DFT results

Al,Sc-codoped polar orthorhombic (Pca2_1) HfO₂ with Al on 6.25% and Sc on 6.25% of the cation sites and compensating vacancies on 3.12% of the O sites, unstressed, one Hf₂₈Al₂Sc₂O₆₂ SQS, +P to −P along the lowest unconstrained path located, 32 f.u. switched by DFT (LDA) (remark: not checked against measurements) => ferroelectric switching energy barrier 9.9 meV per formula unit
Pd [Fm3̄m], extrinsic-type stacking fault on the (111) plane by RPBE on r2SCAN geometries (remark: not checked against measurements) => planar fault energy 126 mJ/m²
an isolated pair of neutral Ne and Pb atoms, lowest electronic state found, relative to the separate atoms by scalar-relativistic MP2 (remark: not checked against measurements) => E_int at R = 0.8 Å 261.7 eV
gas-phase dissociative electron attachment e⁻ + Si(nBu)Cl3 → Si(nBu)Cl2 + Cl⁻ by ωB97M-V//ωB97X-D3(BJ) (remark: not checked against measurements) => thermodynamic threshold energy at 0 K 1.30 eV
amorphous SiO2 with one OH group to six Si (modelled as Si36O75H6), one H2 molecule, at one cell's bottleneck, in a ring of 9 Si and 9 O atoms, centred 1.98 Å from the nearest atom of the undisturbed glass, closest contact H to H 2.04 Å by r2SCAN+rVV10 (remark: not checked against measurements; the glass is a bond-switching model) => gas permeation barrier, taken as the maximum insertion energy along the easiest path through the glass with respect to the free gas 0.44 eV, ETS − E_min for diffusion (TS: highest point of the easiest path through the glass, min: lowest-energy site) 0.56 eV, ZPVE contribution to the permeation energy barrier 0.13 eV
Langmuir–Hinshelwood reaction of Ta(CH₃O)₂N* with H* yielding Ta(CH₃O)N* and CH₃OH* on N-terminated epsilon-TaN(101̄1) by harmonic transition-state theory on RPBE//rev-vdW-DF2 (remark: the saddle is only one stage's, and another may be higher; DFT didn't follow the whole path) => log10 of the forward rate constant in site⁻¹ s⁻¹ at 200 °C and unit coverages -11.3, log10 of the forward rate constant in site⁻¹ s⁻¹ at 300 °C and unit coverages -6.9, log10 of the forward rate constant in site⁻¹ s⁻¹ at 400 °C and unit coverages -3.8, log10 of the reverse reaction rate per site in s⁻¹ at unit coverages and 300 °C 7.2
SiH₃* on Rh(111) at an acac precoverage of 1.9 nm⁻², 1.57 nm² cell, acac: acetylacetonate by RPBE//rev-vdW-DF2 (remark: the same calculation in rev-vdW-DF2 missed its lab check on clean surfaces; an adsorbed state may be short-lived) => formation energy relative to SiH₄(g) and H₂(g) -1.08 eV
(1̄11)-oriented monoclinic HfO₂ after surface hydroxylation (2.3 × 10¹⁴ terminal and 2.3 × 10¹⁴ bridging OH groups/cm²), Cl atom (in Cl3Zr; bonded to Zr) of the adsorbed product of the step O-H* + ZrCl4 → O-ZrCl3* + HCl, coverage = 0.76/nm2 by HSE06 ΔSCF on r2SCAN+rVV10 geometries (remark: not checked against measurements; the product may have lower forms) => Cl 2p3/2 core-level shift (CLS) from the line of Cl bound to Zr in gas-phase ZrCl₄ -2.25 eV